Simulation summary

When a neutral V_B center (site 3 of 3) in rhombohedral Fe-Cl boracite (supercell size: 48 atoms) is calculated with B1WC, the computed largest energy gap near the Fermi level is 1.277 eV, the computed electronic gap between occupied and empty levels is 0.935 eV, the total spin magnetic moment of the cell is 27 μ_B and the largest on-site spin moment is 4.055 μ_B.